DFT results

C14H16N2O2S in P-1, #2 by r²SCAN+rVV10 => CBM effective mass 5.70 m_0
La3PO3 in C2/m, #12 by r²SCAN => CBM effective mass 1.10 m_0